hexagonal AlN (aluminum nitride) in P63mc, hexagonal, As_N at an (a+c)-type threading mixed dislocation, Burgers vector b = 1/3⟨11-23⟩, ξ ∥ [0001], glide plane (1-100), most stable core structure found, defect spacing of 10.0 Å along the dislocation line / r²SCAN (remark: not checked against measurements) / +2/+1 charge-state transition energy at the dislocation core, referenced to the bulk valence band edge: 1.94 eV / +1/0 charge-state transition energy at the dislocation core, referenced to the bulk valence band edge: 2.10 eV / 0/-1 charge-state transition energy at the dislocation core, referenced to the bulk valence band edge: 2.55 eV / -1/-2 charge-state transition energy at the dislocation core, referenced to the bulk valence band edge: 2.89 eV / charge transition level ε(+2/+1) in the bulk, relative to the VBM: 0.06 eV / charge transition level ε(+1/0) in the bulk, relative to the VBM: 0.73 eV